Computed values

formula & system & method & remark & result \\
\hline
aqueous cleavage of the Si-H bond of Si-H on the dimer of a nine-atom cage cut from Si(100) and capped with H (a cluster model of silicon) by acid hydrolysis with H3O⁺ & direct mechanism with no adduct intermediate, 3 additional explicit waters, etchant concentration 1 mol/L & r2SCAN-D4/SMD//B3LYP-D4 & this method missed its lab check; the change with temperature is unreliable; probably too high, as the hydronium must stay beside the bond & log10 of the Eyring rate constant per bond (s⁻¹) at 80 °C and 1 M etchant -11.7; log10 of the Eyring rate constant per bond (s⁻¹) at 160 °C and 1 M etchant -8.9 \\
Ge diffusion along the Σ3(111)[1$\bar{1}$0] symmetric tilt GB in fcc Cu & - & r2SCAN meta-GGA & this method missed its lab check & substitutional germanium energy relative to the most stable germanium state there 0.00 eV; relative energy of the substitutional Ge–vacancy pair on Cu sites, referenced to the most stable Ge state there 0.95 eV \\